Zr6ZnBi2 [P-62m]
functional: r²SCAN
crystallographic density D_x: 8.36 g cm⁻³
energy relative to competing phases: -44 meV per atom
cohesive energy E_c: 4.88 eV per atom
total DOS at the Fermi energy: 0.46 per eV per atom